Computed values

According to PBEsol on HSE06 geometries, Ca on Al's site next to Si on Al's site in α-Al2O3 [R-3c] (charge +1, spin 1/2, about C1 symmetry, nucleus: Al with 6 O at 1.80 to 2.01 Å, 2.0 Å from the atom with the most spin) has an e²qQ/h of ²⁷Al of -4.29 MHz and a N↑ − N↓ in the atom's Voronoi cell of -0.005 electrons.
At the DD-PBE0 on HSE06 geometries level, a substitutional Sb impurity at the N site (SbN) in wurtzite AlN (charge +2, spin 1, about Cs symmetry, nucleus: Al with 3 N at 1.83 to 1.86 Å and 1 Sb at 2.48 Å, 2.48 Å from the atom with the most spin, mean of 2 alike) shows an e²qQ/h of ²⁷Al of 17.2 MHz and a N↑ − N↓ in the atom's Voronoi cell of 0.100 electrons.